1. Ag2ZnAsSe3S (P1): BEEF-vdW (remark: doubtful: it includes the strain energy of another functional's geometry) alloy formation enthalpy from the I$\bar{4}$ parent compounds Ag$_2$ZnAsS$_4$ and Ag$_2$ZnAsSe$_4$ 2.123 meV atom⁻¹